## glassy ZnO-SnO2 (40 mol% SnO2, balance ZnO)
r2SCAN+rVV10 results
remark: a learned potential made the glass; this method failed its lab check; its conductivities tend to be low
kAF (T = 100 K): 0.474 W/m·K
kAF (T = 150 K): 0.619 W/m·K
kAF (T = 200 K): 0.717 W/m·K
kAF (T = 250 K): 0.784 W/m·K
kAF (T = 400 K): 0.886 W/m·K
kAF (T = 500 K): 0.916 W/m·K

## amorphous In62Zn25Si13 oxide
r2SCAN+rVV10 results
remark: a learned potential made the glass; this method failed its lab check; its conductivities tend to be low
kAF (T = 100 K): 0.419 W/m·K
kAF (T = 150 K): 0.538 W/m·K
kAF (T = 200 K): 0.617 W/m·K
kAF (T = 250 K): 0.670 W/m·K
kAF (T = 400 K): 0.751 W/m·K
kAF (T = 500 K): 0.774 W/m·K